DFT results

Fe2CoPt3Ni2 (R3m) by DFT (PBE) → E<sub>f</sub> 0.0 eV atom⁻¹
Ti<sub>2</sub>SnZrPb<sub>2</sub>Sr<sub>2</sub>O<sub>12</sub> (I4mm) by DFT (PBEsol) → E<sub>f</sub> -2.6 eV atom⁻¹
ZnMg<sub>3</sub>Se<sub>4</sub> (P-43m) by rev-vdW-DF2 → E<sub>f</sub> -1.1 eV atom⁻¹
Hf<sub>4</sub>C<sub>3</sub>N (Pm-3m) by PET-MAD-S 1.6 (machine-learned potential) → E<sub>f</sub> -1.4 eV atom⁻¹
BiScSn<sub>2</sub>Sb<sub>2</sub>Te<sub>8</sub>, two-dimensional (2D) nanosheet by PET-OMat-S (machine-learned potential) → E<sub>f</sub> -0.4 eV atom⁻¹
GaPtCa (Pnma) by DFT (PBEsol) → E<sub>f</sub> -0.9 eV atom⁻¹
AlGaInP<sub>3</sub> (Imm2) by BLYP+D3 (remark: doubtful: it includes the strain energy of another functional's geometry) → E<sub>f</sub> -0.6 eV atom⁻¹
ZrHfBr<sub>6</sub>Cl<sub>2</sub> (P1) by MACE-MPA-0+D3(BJ) (machine-learned potential) → E<sub>f</sub> -1.8 eV atom⁻¹
SnGeSeTe (Pm), two-dimensional (2D) nanosheet, thickness 1 layer by DFT (PBE) (remark: doubtful: it includes the strain energy of another functional's geometry) → E<sub>f</sub> -0.2 eV atom⁻¹
WMoSO3 (Amm2) by DFT (PBE) (remark: doubtful: it includes the strain energy of another functional's geometry) → E<sub>f</sub> -1.4 eV atom⁻¹
Ga<sub>2</sub>PtFe (P4/mmm) by SevenNet-0 (machine-learned potential) → E<sub>f</sub> -0.4 eV atom⁻¹
GaAl<sub>2</sub>InO<sub>6</sub> (R3) by SCAN (remark: doubtful: it includes the strain energy of another functional's geometry) → E<sub>f</sub> -2.6 eV atom⁻¹
Mg2CdZn3O6 (P3m1) by MACE-MPA-0 (machine-learned potential) → E<sub>f</sub> -1.8 eV atom⁻¹
Nb<sub>2</sub>LiNaO<sub>6</sub> (R3m) by DFT (LDA) (remark: doubtful: it includes the strain energy of another functional's geometry) → E<sub>f</sub> -2.9 eV atom⁻¹
hexagonal lanthanum chloride by DFT (LDA) → E<sub>f</sub> -2.7 eV atom⁻¹ [expt.: formation enthalpy = -1072.2 kJ/mol, or -2.7782 eV/atom (298 K)]
TiScC<sub>2</sub> (R-3m) by PET-OMat-S (machine-learned potential) → E<sub>f</sub> -0.5 eV atom⁻¹